First-principles data

## PdSn (space group Pnma), (100) surface, 12.3 Å film
PBE results
surface formation energy: 1.12 J/m²

## copper (Cu), (110) face, 8.7 Å thick film
LDA results
surface formation energy: 2.06 J/m²
experiment: Cu (Fm-3m): mean surface energy 1.65 J/m²

## FeCo$_2$Pd$_2$ intermetallic (space group C2/m), (100) face, 10.9 Å thick film
PET-OMat-S (machine-learned potential) results
surface formation energy: 1.98 J/m²

## LiSiNO (100) surface (space group Pca2$_1$), 10.5 Å thick film
CHGNet 0.3.0 (machine-learned potential) results
surface formation energy: 1.20 J/m²

## cobalt nickel silicide (CoNiSi$_2$) (space group P2$_1$), (001) face, 4.4 Å thick film
r2SCAN results
remark: doubtful: it includes the strain energy of another functional's geometry
surface formation energy: 1.43 J/m²

## ordered Sc$_{0.6}$Al$_{0.4}$N (100) surface (space group C2/m), 4.4 Å thick film
MACE-MPA-0 (machine-learned potential) results
surface formation energy: 2.55 J/m²

## ReMoS$_2$Te$_2$ (110) surface (space group Imm2), 10.1 Å thick film
PBEsol results
surface formation energy: 0.59 J/m²

## Pt$_2$Al$_3$ intermetallic (space group P-3m1), (10-10) face, 14.6 Å thick film
vdW-DF-cx results
remark: doubtful: it includes the strain energy of another functional's geometry
surface formation energy: 2.24 J/m²

## ordered Ga$_{0.5}$Al$_{0.5}$Sb (11-20) surface (space group P3m1), 8.8 Å thick film
BLYP+D3 results
surface formation energy: 0.59 J/m²

## wolframite indium niobate (001) surface, 10.3 Å thick film
LDA results
surface formation energy: 1.59 J/m²

## ordered InP$_{0.8}$Sb$_{0.2}$ (100) surface (space group I-4m2), 4.3 Å thick film
PET-OMat-S (machine-learned potential) results
surface formation energy: 0.41 J/m²

## ordered PbS$_{0.75}$Se$_{0.25}$ (10-10) surface (space group R-3m), 6.2 Å thick film
SCAN results
remark: doubtful: it includes the strain energy of another functional's geometry
surface formation energy: 0.46 J/m²

## lead(II) fluoride (PbF$_2$) (space group P4$_1$2$_1$2), (001) face, 6.0 Å thick film
optB86b-vdW results
remark: doubtful: it includes the strain energy of another functional's geometry
surface formation energy: 0.47 J/m²

## scheelite-type lutetium orthovanadate (001) surface, 11.0 Å thick film
SCAN results
remark: doubtful: it includes the strain energy of another functional's geometry
surface formation energy: 0.89 J/m²

## stannous fluoride (SnF$_2$) (space group P4$_1$2$_1$2), (001) face, 6.3 Å thick film
PBE results
surface formation energy: 0.31 J/m²

## zirconium aluminum nitride (ZrAlN$_2$) (space group P-3m1), (10-10) face, 7.8 Å thick film
PBE results
surface formation energy: 1.74 J/m²

## wurtzite gallium phosphide (10-10) surface, 13.5 Å thick film
PBE results
surface formation energy: 0.64 J/m²
experiment: GaP (F-43m): surface energy 2 J/m² (single crystal, (111) face, indentation bend fracture)

## GeSi$_2$N$_4$ (100) surface (space group P2$_1$/m), 13.5 Å thick film
PBE results
surface formation energy: 2.04 J/m²

## ordered Sn$_{0.5}$Si$_{0.5}$O$_2$ (100) surface (space group Pmn2$_1$), 7.4 Å thick film
PET-OMAD-S+D3(BJ) (machine-learned potential) results
surface formation energy: 1.98 J/m²

## rhombohedral indium(III) oxide (10-11) surface, 6.9 Å thick film
PBEsol results
remark: doubtful: it includes the strain energy of another functional's geometry
surface formation energy: 0.94 J/m²

## TiGeSb (100) surface (space group P4/nmm), 3.7 Å thick film
SevenNet-0 (machine-learned potential) results
surface formation energy: 0.84 J/m²

## zirconium nitride (ZrN) (space group P6$_3$/mmc), (10-10) face, 8.2 Å thick film
optB86b-vdW results
remark: doubtful: it includes the strain energy of another functional's geometry
surface formation energy: 2.47 J/m²

## δ-titanium hydride (110) surface (space group Fm-3m), 14.1 Å thick film
LDA results
remark: doubtful: it includes the strain energy of another functional's geometry
surface formation energy: 1.96 J/m²

## In$_2$S$_2$Se (100) surface (space group C2), 19.8 Å thick film
rVV10 results
remark: doubtful: it includes the strain energy of another functional's geometry
surface formation energy: 0.48 J/m²

## ordered MgSe$_{0.75}$Te$_{0.25}$ (010) surface (space group Cm), 10.8 Å thick film
PBEsol results
surface formation energy: 0.41 J/m²

## OsSbSe (010) surface (space group P2$_1$/c), 9.5 Å thick film
SCAN results
remark: doubtful: it includes the strain energy of another functional's geometry
surface formation energy: 1.23 J/m²

## B2 RuTi (110) surface, 8.6 Å thick film
vdW-DF-cx results
remark: doubtful: it includes the strain energy of another functional's geometry
surface formation energy: 3.02 J/m²

## Hg2ZnTe3 (space group Imm2), (010) surface, 20.6 Å film
PBEsol results
remark: doubtful: it includes the strain energy of another functional's geometry
surface formation energy: 0.19 J/m²

## vanadium ruthenium nitride (VRuN) (space group I-4m2), (100) face, 10.1 Å thick film
r2SCAN results
remark: doubtful: it includes the strain energy of another functional's geometry
surface formation energy: 1.61 J/m²

## In3As2Sb (space group I-4m2), (100) surface, 4.4 Å film
PBEsol results
surface formation energy: 0.43 J/m²

## ordered Hf$_{0.5}$Ti$_{0.5}$O$_2$ (001) surface (space group P2/c), 10.2 Å thick film
PBE results
surface formation energy: 1.06 J/m²

## MgZr intermetallic (space group R-3m), (11-20) face, 7.6 Å thick film
r2SCAN results
surface formation energy: 1.43 J/m²